DFT results

rhombohedral GaLiS<sub>2</sub> (No. 166) | PET-OMat-S (machine-learned potential) | elastic constant C<sub>44</sub>: 41.57 GPa | ν (Hill average): 0.194 | polycrystalline longitudinal elastic wave velocity v<sub>l</sub>: 5.876 km/s | aggregate shear-wave velocity V<sub>S</sub>: 3.622 km/s | θ<sub>D</sub>^el: 464.7 K
rhombohedral AuPd (No. 166), -1.2% uniaxial strain along [1-100] | DFT (PBEsol) | atomic volume: 16 Å^3/atom
AgCuIn2 (Pmm2), at 4 GPa | LAK | D(E) averaged from about 0.2 eV below to about 0.2 eV above E<sub>F</sub>: 0.248 states/eV per atom | ⟨v<sub>F</sub>⟩: 9.911 10⁵ m/s
tetragonal HfO<sub>4</sub>Zr (No. 119) | DFT (PBE) | lowest zone-centre optic mode frequency (negative when imaginary): 127.2 cm^-1 | average high-frequency dielectric constant: 4.258 | polarization-averaged long-wavelength refractive index: 2.063 | extraordinary minus ordinary refractive index: -0.034
hexagonal Hf<sub>3</sub>N<sub>3</sub>P<sub>5</sub>Sn<sub>3</sub> (No. 174) | MACE-MPA-0 (machine-learned potential) | enthalpy of formation: -0.3 eV/atom
Bi2FeAlO6 (R3), +2% biaxial strain in the (0001) plane | DFT (PBEsol) (remark: not the ground state) | a-axis lattice constant: 5.598 Å | c: 13.42 Å | mass density: 8.164 g/cm^3 | average nearest-neighbour interatomic distance: 2.013 Å | min. Bi–1NN distance: 2.293 Å | longest Bi–X distance (X = first-shell neighbor): 2.509 Å
bcc Fe | optB88-vdW | total magnetic moment per atom: 2.1 μB per atom [lab value: saturation moment per atom 2.2 μB (bcc, 0 K)]
monoclinic S<sub>2</sub>Se<sub>2</sub>SnZr (No. 5), +3% uniaxial strain along [010], other dimensions held | DFT (PBEsol) (remark: doubtful: it relaxed to a cell whose proportions differ from the given one's by over 8%) | computed lowest direct bandgap: 0.932 eV
Nb2O5 (Cmmm), +0.8% uniaxial strain along [100] | DFT (r2SCAN) (remark: doubtful: it includes the strain energy of another functional's geometry) | total energy per atom referenced to zero strain: -1.250 meV atom⁻¹
ZrWC (P3m1), -1.5% biaxial strain in the (11-20) plane | CHGNet 0.3.0 (machine-learned potential) | total energy per atom referenced to zero strain: 4.828 meV atom⁻¹ | average in-plane stress (σ<sub>xx</sub> + σ<sub>yy</sub>)/2 (tensile > 0): -3.623 GPa
HAuO2 (Pa-3) | DFT (PBE) | D(E) averaged from about 0.4 eV below to about 0.4 eV above E<sub>F</sub>: 0.335 states/eV per atom
monoclinic Cd<sub>4</sub>S<sub>3</sub>Se (No. 12) | DFT (PBE) | enthalpy of formation: -0.5 eV/atom